Computed values

Within r2SCAN-D4//ωB97X-D3(BJ), gaseous YCl2(SMe) (name: dichloro(methanethiolato)yttrium) (remark: not checked against measurements) is found to have an ionization energy without geometry relaxation of 9.21 eV, a first adiabatic ionization energy of 8.50 eV, an electron affinity at the fixed neutral geometry of 1.27 eV, an adiabatic electron affinity (EA_a) of 1.40 eV and a vertical detachment energy of the anion of 1.52 eV.